r²SCAN+rVV10 shifted to the HSE06 gap gives CsSrGaSe₃ [Cmcm] a refractive index at long wavelengths of 2.15, an electronic permittivity of 4.63, a refractive index at 589 nm of 2.30, a birefringence at long wavelengths of 0.052, a birefringence at 589 nm of 0.138 and an onset of direct absorption at 1 per μm of 2.26 eV.

r²SCAN+U shifted to the HSE06 gap predicts that SrCaNi(PO4)2 [P-1] has a refractive index at long wavelengths of 1.68, an electronic permittivity of 2.82, a refractive index at 589 nm of 1.70, a birefringence at long wavelengths of 0.029, a birefringence at 589 nm of 0.032 and a Abbe number of 64.

r²SCAN+rVV10 shifted to the HSE06 gap gives CH₇N₃O₄S [P2₁/c] a refractive index at long wavelengths of 1.59, an electronic permittivity of 2.53, a refractive index at 589 nm of 1.60, a birefringence at long wavelengths of 0.070, a birefringence at 589 nm of 0.074 and a Abbe number of 63.

r²SCAN shifted to the HSE06 gap gives Fr₂Li₃GaO₄ [Ibam] a refractive index at long wavelengths of 1.83, an electronic permittivity of 3.34, a refractive index at 589 nm of 1.86, a birefringence at long wavelengths of 0.010, a birefringence at 589 nm of 0.016 and a Abbe number of 38.

r²SCAN shifted to the HSE06 gap predicts that LuBiO₄ [P2/c] has a refractive index at long wavelengths of 2.35, an electronic permittivity of 5.54, a refractive index at 589 nm of 2.68, a birefringence at long wavelengths of 0.166, a birefringence at 589 nm of 0.229 and an onset of direct absorption at 1 per μm of 2.09 eV.

r²SCAN+rVV10 shifted to the HSE06 gap predicts that LiTl2GaI4 [P2/m] has a refractive index at long wavelengths of 2.46, an electronic permittivity of 6.05, a refractive index at 589 nm of 2.73, a birefringence at long wavelengths of 0.074, a birefringence at 589 nm of 0.063 and an onset of direct absorption at 1 per μm of 2.27 eV.

r²SCAN shifted to the HSE06 gap gives Li₂HgCdF₆ [Cm] a refractive index at long wavelengths of 1.63, an electronic permittivity of 2.66, a refractive index at 589 nm of 1.65, a birefringence at long wavelengths of 0.047, a birefringence at 589 nm of 0.050 and a Abbe number of 43.

r²SCAN shifted to the HSE06 gap predicts that CaScH₅ [C2/c] has a refractive index at long wavelengths of 2.10, an electronic permittivity of 4.39, a refractive index at 589 nm of 2.19, a birefringence at long wavelengths of 0.064, a birefringence at 589 nm of 0.079 and an onset of direct absorption at 1 per μm of 3.72 eV.

r²SCAN shifted to the HSE06 gap predicts that Ca2ZnAsP [Cmc21] has a refractive index at long wavelengths of 2.93, an electronic permittivity of 8.58, a refractive index at 589 nm of 3.40, a birefringence at long wavelengths of 0.049, a birefringence at 589 nm of 0.120 and an onset of direct absorption at 1 per μm of 1.94 eV.

r²SCAN shifted to the HSE06 gap gives Ga₆Cr₄Se₁₅ [Cm] a refractive index at long wavelengths of 3.12, an electronic permittivity of 9.70, a refractive index at 589 nm of 3.29, a birefringence at long wavelengths of 0.348, a birefringence at 589 nm of 0.363 and an onset of direct absorption at 1 per μm of 0.78 eV.

r²SCAN+rVV10 shifted to the HSE06 gap gives KPbLaBr₆ [P3̄1c] a refractive index at long wavelengths of 1.83, an electronic permittivity of 3.35, a refractive index at 589 nm of 1.88, a birefringence at long wavelengths of 0.041, a birefringence at 589 nm of 0.047 and a Abbe number of 26.

r²SCAN shifted to the HSE06 gap gives RaAuO₂ [C2/m] a refractive index at long wavelengths of 2.23, an electronic permittivity of 4.99, a refractive index at 589 nm of 2.35, a birefringence at long wavelengths of 0.346, a birefringence at 589 nm of 0.440 and an onset of direct absorption at 1 per μm of 3.14 eV.